Computed values

Within HSE06+D3(BJ), an atomically thin sheet of HfTaS2Se2 (space group Cm) (2 layers) (remark: doubtful) is found to have a workfunction of 5.37 eV. Within HISS, the (100) facet of monoclinic Al$_3$Cu$_7$ (space group C2/m, No. 12) (6.4 Å film) (remark: doubtful) is found to have a workfunction of 4.46 eV. The (100) facet of monoclinic RuO$_2$ (space group C2/m, No. 12) (6.9 Å film) was studied in r²SCAN+rVV10, where its workfunction equals 5.78 eV. In experiments on RuO2 (P42/mnm), the work function is 5.1 eV. The (110) facet of tetragonal AlAu$_4$Y$_5$ (space group P4/mmm, No. 123) (7.5 Å film) was studied in GAM, where its workfunction equals 3.33 eV. Within HSE06, the (11-20) facet of rhombohedral Zr$_3$C (space group R-3m, No. 166) (9.7 Å film) is found to have a workfunction of 3.02 eV. A (100)-oriented film of Ni$_5$Pt$_4$ (about 8 Å thick ({110} on the underlying cubic axes), with Co for the outermost Ni) was studied in HSE06 (remark: doubtful: the cells may be in different spin or electronic states, so their differences needn't come from the stated change), where its workfunction equals 4.53 eV. Within PBEsol, the (10-10) facet of trigonal Ga$_2$Rh$_2$Ge (space group P-3m1, No. 164) (10.7 Å film) is found to have a workfunction of 4.64 eV. Within optB88-vdW, a (100)-oriented film of Al$_3$ZnBa (about 13 Å thick, with Cd for the outermost Zn) is found to have a workfunction of 3.76 eV.